Simulation summary

## nitrogen substituting for oxygen together with added hydrogen near the amorphous HfO$_{2}$/amorphous In$_{2}$O$_{3}$ interface, in the amorphous In$_{2}$O$_{3}$, 0.6 Å away from interface 1
TASK results
remark: one site in one model; a metastable level in HSE06; the glass itself may hold the carrier; the passivant doesn't stay bonded at the defect; its depth differs with its charge; the same calculation in HSE06 missed its lab check
transition level above valence band of amorphous In2O3 (+1/0): 0.63 eV